First-principles data

| Compound | System | Method | Remark | Average ICOHP of the N-Si bonds for added N coordinated to 3 Si [eV] | avg. N-Si bond order from ICOBI, added N on 3 Si |
|---|---|---|---|---|---|
| (111) surface of CoSi2, terminated by a Si-Co-Si trilayer and initially bare, after adsorbing 3.6 N per square nanometre | 1.10 nm^2 surface supercell | r²SCAN+rVV10 | a rebuilt layer, which a real surface needn't reach; from a provisional projection; this coverage is unstable against its neighbours, or a lower structure was missed | -7.48 | 0.81 |